DFT results

At the r2SCAN meta-GGA level, a Ta₃Ge(113) slab (space group Cmcm, orthorhombic) shows a work function Φ of 4.10 eV.

At the Boltzmann equation in PET-MAD, on a structure that the potential relaxed and DFT didn't level, Zn2HfTiN4 (space group Pc) (temperature: 300) shows a mean phonon thermal conductivity κph at 300 K from the Peierls-Boltzmann equation with a learned interatomic potential of 19.71 W m-1 K-1, a lattice thermal conductivity along the most conductive direction at 300 K from the Boltzmann transport equation with a machine-learned potential of 20.65 W m-1 K-1, a κL along the lowest-κ direction at 300 K (MLIP, BTE) of 18.16 W m-1 K-1, a MLIP-based Boltzmann-transport lattice thermal conductivity anisotropy (highest/lowest direction) at 300 K of 1.14, a mean lattice contribution to the thermal conductivity at 300 K with all elements monoisotopic (Boltzmann equation, machine-learnt potential) of 20.18 W m-1 K-1 and an avg. phonon linewidth/frequency (300 K, BTE, ML potential) of 1.16 %.

At the r2SCAN meta-GGA level, Fe₉Ga₂Ge₃Te₈ (space group P6̄m2, hexagonal) shows a cell volume per atom of 22.3 A^3/atom.

At the r2SCAN+rVV10 level, Cs₅SnBi₂P (space group P2₁/c, monoclinic) shows a κL along a at 300 K (BTE, r2SCAN) of 0.34 W m-1 K-1, a κL along b at 300 K (r2SCAN, phonon BTE) of 0.28 W m-1 K-1, a lattice thermal conductivity along the c axis at 300 K (BTE, r2SCAN) of 0.34 W m-1 K-1, a Λ50 at 300 K (phonon BTE, r2SCAN) of 16.0 nm, an average lattice thermal conductivity κL at 300 K without isotope scattering (Boltzmann transport equation, r2SCAN) of 0.32 W m-1 K-1 and a fractional four-phonon contribution to the inverse lifetime of heat-carrying phonons at 300 K from Boltzmann transport theory at the r2SCAN level of 9.0 %.

According to r2SCANh, NaPrFeAlO₆ (space group P2₁/m, monoclinic) (remark: 4f levels left out) has a calculated E_gap of 1.39 eV.

At the r2SCAN meta-GGA level, Re₈CuAl₅ (space group P4/mmm, tetragonal) shows a volumetric mass density of 14.26 g/cc, an energy relative to competing phases of 10 meV per atom, an E_coh per atom of 6.17 eV per atom and a density of states at the Fermi energy of 0.41 per eV per atom.

According to r2SCAN+rVV10, an Ag₂HgTiS₄(010) slab (space group Pmn2₁, orthorhombic) has a surface energy γ of 0.32 J/m^2.

According to r2SCAN+rVV10, a ZnIn₂Ga₂As₄Te(31̄0) slab (space group P1, triclinic) has a surface energy γ of 0.69 J/m^2.

According to r2SCAN meta-GGA, a Sc₂ZrTe₂(001) slab (space group I4/mmm, tetragonal) has a surface energy γ of 0.06 J/m^2.

According to r2SCAN meta-GGA, FePd₃ (space group P6₃/mmc, hexagonal) has a volumetric mass density of 10.82 g/cc, an energy relative to competing phases of 6 meV per atom, an E_coh per atom of 4.39 eV per atom and a density of states at the Fermi energy of 0.48 per eV per atom.

According to strained cells' levels (r2SCAN, without spin-orbit coupling), Sc2In8O11 (space group I4/m) (temperature: 900, bands: hse06, carriers: electrons, doping: 19) has a deformation potential constant E1 for electrons of 6.5 eV.

At the r2SCAN meta-GGA level, a Ra₂SiO₄(011̄1) slab (space group P3̄m1, trigonal) shows an E_vac − E_VBM of 3.62 eV.

At the Boltzmann equation in r2SCAN level, SmEr₉Bi₂Pt₂Sn₇Ge₂SiO₄₂ (space group C2/m, monoclinic) (temperature: 300) shows an orientationally averaged κ_lat at 300 K from r2SCAN of 2.17 W m-1 K-1, a r2SCAN average phonon linewidth-to-frequency ratio at 300 K of 4.4 % and a relative coherence contribution to the lattice thermal conductivity at 300 K (BTE, r2SCAN) of 33.03 %.

At the r2SCAN+rVV10 level, TlCu₂TaTe₄ (space group C2, monoclinic) shows an energy relative to competing phases of 34 meV per atom.

According to r2SCAN meta-GGA, MnCu₂ (space group I4/mmm, tetragonal) has a volumetric mass density of 8.03 g/cc, an energy relative to competing phases of 15 meV per atom, an E_coh per atom of 3.72 eV per atom and a density of states at the Fermi energy of 0.27 per eV per atom.

According to r2SCAN+rVV10, NaCuAl₂Te₄ (space group C2/m, monoclinic) has a maximum acousto-optic figure of merit M2 for longitudinal waves of 224.05 10⁻¹⁵ s³/kg, a maximum Brillouin figure of merit n⁷p²/(ρv) of 1865.8 10⁻⁹ m² s/kg, a pressure coefficient of the mean refractive index of 38.11 10⁻³ per GPa and a maximum stress-optic constant C of 109.4 per TPa.

At the HSE06 hybrid DFT level, Ge₂W₂Mo₃N₄Te₆S₂ (space group P3, trigonal) shows a calculated E_gap of 1.56 eV.

According to HSE06 hybrid DFT, LaBiO2Se (space group Cmcm) has a cell volume per atom of 19.3 A^3/atom.

At the r2SCAN meta-GGA level, LiMn₃Ge₂Te₆ (space group C2/m, monoclinic) shows a volumetric mass density of 5.96 g/cc, an energy relative to competing phases of 65 meV per atom, an E_coh per atom of 3.14 eV per atom and a density of states at the Fermi energy of 0.27 per eV per atom.

At the Boltzmann equation in PET-MAD, on a structure that the potential relaxed and DFT didn't level, HgGe4O2N4 (space group P-6) (temperature: 300) shows a mean phonon thermal conductivity κph at 300 K from the Peierls-Boltzmann equation with a learned interatomic potential of 8.35 W m-1 K-1, a lattice thermal conductivity along the most conductive direction at 300 K from the Boltzmann transport equation with a machine-learned potential of 20.91 W m-1 K-1, a κL along the lowest-κ direction at 300 K (MLIP, BTE) of 2.07 W m-1 K-1, a MLIP-based Boltzmann-transport lattice thermal conductivity anisotropy (highest/lowest direction) at 300 K of 10.10, a mean lattice contribution to the thermal conductivity at 300 K with all elements monoisotopic (Boltzmann equation, machine-learnt potential) of 8.96 W m-1 K-1 and an avg. phonon linewidth/frequency (300 K, BTE, ML potential) of 7.62 %.

According to r2SCAN+U, BaFe₂O₄ (space group P6₃, hexagonal) has a K0 of 70 GPa.

At the phonons alone in r2SCAN, at 300 K level, ScO (space group P6₃/mmc, hexagonal) shows a r2SCAN electron mean free path at 300 K of 4.8 nm.

According to r2SCAN+rVV10, the (11-20) surface of SiBCP (space group R3m) has a surface energy γ of 2.45 J/m^2.

According to Meep, on r2SCAN+rVV10, AgRh₃As₂Se₆ (space group P1, triclinic) has a wire-grid polarization extinction ratio (PER) at 365 nm of 36.4 dB and a transmittance of the wire-grid polarizer at 365 nm of 64 %.